{"compound": "orthorhombic RhGa2Ge", "space_group": "Cmcm", "method": "r²SCAN", "CIE 1976 lightness": 80, "CIELAB a*": 2, "CIE 1976 b* coordinate": 0.00, "CIE 1976 a,b chroma": 2}
{"compound": "orthorhombic Ti2AuB2", "space_group": "Cmmm", "method": "r²SCAN", "CIE 1976 lightness": 75, "CIELAB a*": -1, "CIE 1976 b* coordinate": 2, "CIE 1976 a,b chroma": 2}
{"compound": "tetragonal ZrPd2Zn3", "space_group": "P4mm", "method": "r²SCAN", "CIE 1976 lightness": 78, "CIELAB a*": 3, "CIE 1976 b* coordinate": 9, "CIE 1976 a,b chroma": 10}
{"compound": "orthorhombic YAuZn", "space_group": "Pnma", "method": "r²SCAN", "CIE 1976 lightness": 79, "CIELAB a*": 5, "CIE 1976 b* coordinate": 10, "CIE 1976 a,b chroma": 11}